Computed values

When an O atom (bonded to 1 In, 1 Ga and 1 Zn; 3.51 Å from the defect) at an O vacancy holding one H (charge -1; as H on metal; the missing O was bonded to 2 Ga and 1 Zn; nearest metals Ga at 1.9 Å, Zn at 2.1 Å, Ga at 2.7 Å, Ga at 3.1 Å and Zn at 3.4 Å) in amorphous-phase InGaZnO₄ is calculated with r2SCAN meta-GGA (remark: such values missed their lab check; a learned potential made the glass; it may ionize in a larger cell; metals trap two of the electrons, and in HSE06 such forms are almost never as stable as charge +1), the ¹⁷O quadrupolar coupling constant C_Q is 5.25 MHz and the quadrupolar asymmetry parameter η_Q is 0.71.